Calculated properties

PET-OMat-S (machine-learned potential) predicts that a neutral missing phosphorus atom in InAlPAs (space group P3m1, #156) (pure-element reservoirs, 36-atom supercell) has a formation energy of 3.11 eV.
r2SCAN predicts that the (110) diamond cubic Si surface (space group Fd-3m, #227) (H-capped slab of thickness 15.5 Å) has an electron affinity of 3.69 eV.
revPBE predicts that the (111) surface of L12 LaPb3 (space group Pm-3m) (11.5 Å film) has a work function of 3.14 eV.
PW91 gives SnGe2SiO8 (space group Cmm2) a calculated widest gap near the Fermi level of 1.386 eV and a calculated gap between filled and empty levels of 1.386 eV.
PBE predicts that Bi substituting for Sn (site 4 of 5) in SiSn (space group R3m) (20% Bi) (remark: doubtful) has a density of states within about 0.4 eV of the Fermi level of 0.327 states/eV per atom.
PBE+D3(BJ) gives arsenic at the selenium position in InGa₃SeS₃ (space group P3m1, #156) (1 of 4 replaced) (remark: doubtful: the moment doesn't fit the electron count, so bands are partly filled on this k-mesh) a net spin moment of the cell of 0.556 μB and a largest spin moment on one atom of 0.060 μB.
PBE predicts that the (010) surface of FeNiB2 (space group Amm2) (4.4 Å film) has a net magnetic moment of 0.44 μB per atom.
PBEsol gives Ag3Cd (space group Pnnm) a lattice constant a of 4.977 Å, a lattice constant b of 9.460 Å, a lattice constant c of 2.941 Å, a density of 10.46 g/cm³, a mean distance to the nearest neighbour of 2.889 Å and a shortest distance between two atoms of 2.888 Å.
HSE06@PBE gives an ultrathin sheet of In₆Se₅S (space group Cm, #8) (2-layer slab) a calculated band gap of 1.67 eV.
LDA predicts that the (100) Cu₂NI surface (space group I-4m2, #119) (7.1 Å slab) has a mean distance to the nearest neighbour of 1.982 Å, a distance between the film's outermost nuclei of 6.885 Å and a shortest distance between two atoms of 1.775 Å.
r²SCAN+rVV10 gives the (010) PtNiGeSi surface (space group P2₁/m, #11) (5.3 Å slab) a work function of 4.85 eV.
LDA gives the (010) LiMg₂Sn surface (space group Cm, #8) (5.0 Å slab) a work function of 3.63 eV.
PBEsol predicts that antimony at the germanium position in SiGe (space group R-3m, #166) (1 of 14 replaced) has a lattice constant a of 3.945 Å, a lattice constant c of 19.36 Å, a mean distance from the doped site to its 4 nearest neighbours of 2.600 Å and a change in volume per atom of 1.394 %.
LDA gives a neutral missing molybdenum atom (site 3 of 4) in Mo₄S₄Se₃Te (space group P3m1, #156) (36 atoms/cell) (remark: doubtful) a net spin moment of the cell of 0.001 μB.
PBEsol gives lithium at the tin position (site 1 of 4) in Sn₄GeSeTe₄ (space group Cm, #8) (x_Li = 8.33%) a lattice constant a of 7.467 Å, a lattice constant b of 4.307 Å, a lattice constant c of 17.88 Å, a mean distance from the doped site to its 6 nearest neighbours of 2.975 Å and a change in volume per atom of -2.233 %.
rev-vdW-DF2 gives HfSnPt2S8 (space group C2/m) a calculated band gap of 0.54 eV.
PBE+D4 gives the (0001) GaAlO₃ surface (space group R-3, #148) (13.4 Å slab) an ionization potential of 6.72 eV.
PBEsol gives the (110) CrCo₂ surface (space group I4/mmm, #139) (10.4 Å slab) (remark: doubtful) a work function of 4.90 eV.
LDA predicts that a neutral Al-on-Sb antisite in Al3As2Sb (space group I-4m2) (54-atom cell) has a calculated widest gap near the Fermi level of 0.474 eV and a calculated gap between filled and empty levels of 0.000 eV.
MACE-MPA-0 (machine-learned potential) predicts that ZrTiSi₂ (space group P2₁/m, #11) has a volume of 16.3 Å³ per atom.
RPBE+D3 gives a sheet of As2Se3 (space group C2/m) (3 layers) a calculated smallest direct gap of 0.765 eV. Experiment gives bulk As2Se3 (phase not stated) a smallest direct gap of 2.0 eV (single crystal, 300 K, optical absorption).
LDA predicts that the (100) Ga₃PBi₂ surface (space group Imm2, #44) (8.5 Å slab) has an electron affinity of 4.06 eV.
PBEsol gives a neutral platinum antisite on the germanium site (7-fold site) in PtPdGe₂ (space group P2₁, #4) (pure-element reservoirs, 32-atom supercell) a formation energy of 0.25 eV.
PBE predicts that Sr2CuO4 (space group I4/mmm) has a volume of 13.5 Å³ per atom.
PET-OMAD-S (machine-learned potential) predicts that the (010) HfZr₄N₅ surface (space group Immm, #71) (9.1 Å slab) has a surface energy of 1.42 J/m².
PET-OMat-S (machine-learned potential) predicts that a neutral missing aluminum atom (site 2 of 6) in InAl₆P₅As₂ (space group Imm2, #44) (pure-element reservoirs, 28-atom supercell) has a formation energy of 4.75 eV.
LDA predicts that a neutral Se interstitial in CdHgSSe (space group P3m1) (36-atom cell, from the pure elements) has a formation energy of 1.49 eV.
r2SCAN predicts that bismuth at the silicon position in YScSi₂O₇ (space group C2, #5) (1 of 6 replaced) has a lattice constant a of 6.779 Å, a lattice constant b of 8.816 Å, a lattice constant c of 4.795 Å, a mean distance from the doped site to its 4 nearest neighbours of 2.060 Å and a change in volume per atom of 4.429 %.
PBEsol gives the (110) rutile MgF₂ surface (space group P4₂/mnm, #136) (16.4 Å slab) a mean distance to the nearest neighbour of 1.965 Å, a distance between the film's outermost nuclei of 15.74 Å and a shortest distance between two atoms of 1.903 Å.
LDA gives AgAuCd₂Sb₂ (space group P-4m2, #115) (remark: doubtful) a density of states within about 0.4 eV of the Fermi level of 0.342 states/eV per atom.
HSE06@PBE gives a neutral missing sulfur atom (site 2 of 3) in 6H-ZnS (36 atoms/cell) a calculated widest gap near the Fermi level of 2.612 eV and a calculated gap between filled and empty levels of 2.612 eV. Experimentally, undoped ZnS (6H, P63mc) has a band gap of 3.84 eV.
PBE+D3(BJ) predicts that bromine at the selenium position (site 2 of 2) in WSSe (space group P-6m2, #187) (1 of 16 replaced) has a lattice constant a of 3.209 Å, a lattice constant c of 24.91 Å, a mean distance from the doped site to its 3 nearest neighbours of 2.602 Å and a change in volume per atom of -0.388 %.